Calculated properties

NiCo8Fe2Mn (Cmm2), biaxially strained by -1.2% in the (001) plane by GGA-PBE → maximum distance from Mn to its first-shell neighbors 2.576 Å, (001) out-of-plane strain 1.452 %
zinc-blende AlSb, uniaxially strained by +1% along [111] by PBE+D3(BJ) (remark: doubtful: the k-points may have missed a band edge, or a crossing of bands) → electron band mass 0.34 m_e [measured: unstrained AlSb (zincblende, F-43m): electron mass = 0.29 m_e (conductivity)]
TiTa2N3 (P-6) by PET-OMat-S (machine-learned potential) → K0 261 GPa
GeBi3SbSe7 (P3m1) by rVV10 → formation enthalpy -0.3 eV/atom
VTa3O10 (Amm2) by r²SCAN+rVV10 → directionally averaged hole effective mass (harmonic mean) 2.762 m_e
TaInN2O (C2/m) by GGA-PBE → theoretical energy band gap 0.7 eV
SnCu2Ag (F-43m) by GGA-PBEsol → theoretical energy band gap 0.0 eV
ordered GaAs0.5Sb0.5 (P-4m2), pressurized to 2 GPa by GGA-PBE → theoretical energy band gap 0.0 eV [measured: GaAs0.5Sb0.5 (alloy, F-43m) at ambient pressure: band gap = 0.81 eV]